Calculated properties

gas-phase ion-pair formation e⁻ + BH2(OiPr) → BH2⁻ + OiPr⁺ (rearranged) + e⁻; B2GP-PLYP-D3(BJ)//ωB97X-D3(BJ) (remark: not checked against measurements; a ground state's spin is unsure); thermochemical threshold at 0 K: 11.49 eV
V_O+H complex in a-GaZnO with Ga:Zn = 2:1; HISS (remark: a learned potential made the glass; not checked against measurements; some of its traps are shallow in r2SCAN, and may ionise in a larger cell); SD of the (+1/-1) CTL over sites: 0.31 eV; standard deviation over sites of the transition level ε(+1/-1), including any exothermic hop at each charge: 0.29 eV
amorphous Si3N4 terminated with 4.3 F atoms and 4.3 NH groups per nm², etch step (*N)SiF3 + H(g) → *NH + SiF3(g) (H• breaking the last Si-N back bond, from the N side; once the site has reacted with 2 HF), at a site with one Si that starts bonded to F at 1.57, F at 1.58, F at 1.58 and N at 1.67 Å, whose 1.67 Å bond breaks, 1.16 nm² cell; HSE06-D3(BJ)//r²SCAN+rVV10 (remark: not checked against measurements; its edge-sharing tetrahedra may be unusually reactive; one patch of a glass that a learned potential made; one site of one small amorphous model; the surface is metastable, as it has a lower form); reaction energy from separated reactants to separated products: 0.64 eV; final-state energy relative to the separated reactants (products still adsorbed): -0.15 eV; energy required to desorb the volatile reaction product: 0.80 eV
a-InGaZnO4 model prepared by cooling at 3 K/ps, O atom (neighbours Ga at 1.85 Å (which has 4 O), In at 2.13 Å (6 O), In at 2.25 Å (5 O); 2.73 Å from the defect) at an O vacancy (charge +1; the missing O was bonded to 3 In; nearest metals In at 1.8 Å, In at 2.3 Å, In at 2.4 Å, Ga at 2.9 Å and Ga at 3.5 Å); LAK on r²SCAN geometries (remark: not checked against measurements; a learned potential made the glass; it may ionize in a larger cell; this form is never the stable one in HSE06); isotropic component of the ¹⁷O hyperfine tensor: -81.0 MHz; smallest-magnitude ¹⁷O A-tensor principal component: -70.0 MHz; ¹⁷O HFC tensor principal value of intermediate magnitude: -71.0 MHz; largest-magnitude principal value of the ¹⁷O hyperfine tensor: -100 MHz
1st TS of Si-O scission in SiO2 wet etching (etchant H2SO4, water solvent, cluster model Si(OH)2F-OSiH3), 3 further explicit waters, etchant at 1 mol/L, its parts already together, associative path; at this point: Si-O forms; B3LYP-D4/C-PCM; Si-O bond distance (bond to the leaving group): 1.618 Å; absolute value of the imaginary frequency: 110 1/cm; length of the partially formed Si-O bond: 2.229 Å; angle of the bond being formed to the leaving-group bond: 82 °
bare Ru(0001) versus amorphous HfO2 with 6.7 OH per nm², initial uptake of HfI4 after the inhibitor (dimethylamino)trimethylsilane (100 Pa; a layer with a one-molecule gap in each cell wherever it stays), precursor at 10 Pa; transition-state theory on rev-vdW-DF2//r²SCAN+rVV10 (no better than guessing on published processes) (remark: this method missed its lab check on sticking probabilities; first steps on ideal surfaces, not a film's selectivity; one patch of a glass that a learned potential made; this approach missed its lab check on selectivity; uptake on HfO2 is rough; uptake on Ru(0001) may be too high); log10(R_Ru(0001)/R_HfO2) for uptake at 150 °C: 3.1; log10(R_Ru(0001)/R_HfO2) for uptake at 250 °C: 3.6
diamond cubic Si (Fd-3m), interstitial Mn, charge +1, spin 2, about C3v symmetry, nucleus: Mn with 10 Si at 2.40 to 2.78 Å, part of the defect and with the most spin; DD-PBE0 on HSE06 geometries; Voronoi spin population of the atom: 3.430 electrons
Si vacancy near the pseudomorphic Si0.75Ge0.25/Si(001) interface, 2.0 Å into the Si from interface 1, at a site bonded to 4 Si; DFT-HSE06 (remark: one site in one model; a nearby site is lower; a lower state of another sort isn't counted; this method missed its lab check); thermodynamic charge-state transition energy (-1/-2) from the top of the silicon valence band: 0.87 eV; energy from the -1/-2 defect level up to the conduction band minimum of silicon: 0.25 eV
Rh (Fm-3m, No. 225), Al on Rh's site at the 1/2⟨110⟩ edge dislocation, dislocation with b = 1/2⟨110⟩ lying along ⟨112⟩ in the (111) slip plane, defect–image distance 9.3 Å along the line; DFT-PBEsol; shortest interatomic distance to Al in the bulk crystal: 2.67 Å; q_Löwdin(Al), bulk: -0.47 e
t-phase ZrO2 (P42/nmc) with 9.38% Pb (cation-site basis) and 4.69% compensating O vacancies (O-site basis), fully relaxed, single Zr29Pb3O61 SQS; r²SCAN+rVV10 (remark: not checked against measurements; the tetragonal cell is distorted, and is tetragonal only on average); bulk modulus (Voigt–Reuss–Hill average): 192 GPa; Hill shear modulus, G_H: 75 GPa
[Fe(C10H12N2O8)(H2O)]⁻(aq), pentagonal bipyramidal, sextet, ligand bound by 2 amine N and 4 carboxyl O; ligand, in any protonation state: ethylenediaminetetraacetate; ωB97M-V/SMD//B3LYP-D4 with 12 explicit outer waters (remark: a ligand is largely a radical, so the oxidation state is only formal); total IAO charge on the outer water molecules: -0.31 e
monoclinic HfO2, Ir interstitial, total magnetization (μB): 0 for q = +3, 1 for q = +2; DD-r²SCAN (remark: a lower electronic state was found; the host also self-traps holes; such barriers missed their lab check, and real ones can be far lower); activation barrier for capture of a hole at charge +2, Marcus model: 0.00 eV
clean Ir(111), C atom (bonded to 3 C and Ru; one of 2 alike) of intact adsorbed Ru(EtCp)2, coverage 0.98 × 10¹⁴ cm⁻²; PBEsol ΔSCF on r²SCAN+rVV10 geometries (remark: its lab check passed, but had no case like this; partly dissociated, with a bond stretched by over 18%; at best metastable, as a reacted form is lower; the hole is probably overscreened in this small cell; a charge-transfer final state, so the main line may lie higher); Fermi-referenced C 1s XPS binding energy calibrated to a single measured peak: 285.40 eV
isolated neutral P–Bi atom pair, unrestricted formalism, lowest electronic state obtained; scalar-relativistic r²SCAN; ⟨S^2⟩ at 1.3 Å separation: 0.00; ⟨S^2⟩ at 1.4 Å separation: 0.00; ⟨S^2⟩ at 1.5 Å separation: 0.00; ⟨S^2⟩ at 1.6 Å separation: 0.00; ⟨S^2⟩ at 1.8 Å separation: 0.00; ⟨S^2⟩ at 2 Å separation: 0.00
4H-SiC (P63mc, No. 186), C-on-Si antisite defect next to a Si vacancy, 4H polytype, charge -2, spin 1, on the hexagonal site of Si and the quasi-cubic site of Si, about C1 symmetry, nucleus: Si with 4 C at 1.83 to 1.93 Å, 3.53 Å from the atom with the most spin; DFT-HSE06 (remark: the isotropic part lacks core polarization); ²⁹Si A-tensor principal component of least magnitude: 15.0 MHz; median-magnitude eigenvalue of A(²⁹Si): 15.0 MHz; largest-magnitude principal value of the ²⁹Si hyperfine tensor: 15.6 MHz
SiH2N(C(CH3)(NCH(CH3)2))(CH(CH3)2) adsorbed on Ni/Si-terminated NiSi(111); rev-vdW-DF2; Bader charge on the adsorbate (net): -0.13 e; Δφ on adsorption at 1.54 nm² per adsorbate: -1.19 eV; largest harmonic frequency of the adsorbed species: 3122 1/cm
interstitial Ni in a-SiCN:H with 39 at.% H, lowest-energy site per supercell, averaged over supercells; DD-PBE0 on r²SCAN geometries (remark: not checked against measurements; the glass is a bond-switching model; this method may prefer other sites); ε(+/2+) − E_v: 1.25 eV; ε(−/0) − E_v: 3.69 eV
non-polar orthorhombic (Pbcn) Hf0.5Zr0.5O2 with Ce on 3.12% of the cation sites, stress-free, one quasi-random Zr16Hf15CeO64 cell; r²SCAN+rVV10; unit-cell volume per cation site: 36.81 Å3
B1 MgO, B at the Mg position, charge 0, spin 1/2, about C3v symmetry, nucleus: Mg with 6 O at 2.03 to 2.12 Å and 1 B at 2.53 Å, 2.53 Å from the atom with the most spin, mean of 3 alike; DD-PBE0 on HSE06 geometries (remark: the isotropic part lacks core polarization); isotropic HFCC of magnesium-25: -3.06 MHz; ²⁵Mg axial hyperfine parameter b (A∥ = a + 2b): -0.15 MHz
the sublimation Y2(C4H14NSi2)6(s) → Y2(C4H14NSi2)6(g) (C4H14NSi2 has SMILES C[SiH](C)[N-][SiH](C)C), molecular crystal, space group P-1, 2 formula units per primitive cell; r²SCAN-D4//rev-vdW-DF2 (remark: the same calculation in rev-vdW-DF2 missed its lab check on differences between like compounds); vibrationless sublimation energy Δ_subE at 0 K: 170.3 kJ mol⁻¹; Δ_subH at 298 K: 168.2 kJ mol⁻¹; change in D4 dispersion energy on sublimation (static, gas minus crystal): 136.6 kJ mol⁻¹
SiO_ads → O_ads + Si_ads on the (111) surface of molybdenum; harmonic transition-state theory on rev-vdW-DF2 (remark: this method missed its lab check on barriers); log10(k_f/s⁻¹) at 200 °C: 8.1; log10(k_f/s⁻¹) at 300 °C: 8.9; log10(k_f/s⁻¹) at 400 °C: 9.5; log10 of the reverse rate constant in s⁻¹ at 300 °C, per site at unit coverages: 5.5; log10 of the fraction of gas-phase collisions with the surface that lead to reaction at 300 °C: 0.0
clean Ru(0001), reaction [C6H17N2Si]* + Ru(PhEt)(Et-chd) → [C6H17N2Si]Ru(PhEt)* + Et-chd (Ru(PhEt)(Et-chd) = (1-ethyl-1,4-cyclohexadiene)(ethylbenzene)ruthenium) at a full inhibitor layer of bis(dimethylamino)dimethylsilane (bound by SiMe2(NMe2)2 → SiC6H17N2* + ½ H2; 1.9 per nm²), at a gas pressure of 10 Pa, in a 1.57 nm² simulation cell; transition-state theory on rev-vdW-DF2//r²SCAN+rVV10 (remark: not checked against measurements; from a constrained structure, not a true saddle; with estimated vibrations); Arrhenius activation energy of the reaction from the adsorbed state at 250 °C: 2.88 eV; log10(k/s⁻¹) from the adsorbed state at 250 °C: -12.7; log10 k_r (reverse reaction, k_r in s⁻¹) at 250 °C: 1.8; lg of the reactive collision probability at the surface at 250 °C: -26.3
pristine tetragonal SrTiO3(001) with SrO termination, etch step *Sr + *OH + HF(g) → *Sr-F + H2O(g) (HF turning OH into H2O, with its F going to Sr; once the site has reacted with 1 HF), 1.21 nm^2 surface supercell; r²SCAN+rVV10 (remark: the saddle covers only a later part of the step); zero-point energy (ZPE) contribution to the barrier height, relative to the path's starting point: 0.00 eV; zero-point energy correction to the transition-state energy, relative to the separated reactants: 0.08 eV
dissociative electron ionisation of an isolated GaCl(NH2)2 molecule into Ga(NH2)2⁺, atomic chlorine and 2 outgoing electrons; B2GP-PLYP-D3(BJ)//ωB97X-D3(BJ) (remark: not checked against measurements); thermochemical threshold at 0 K: 11.14 eV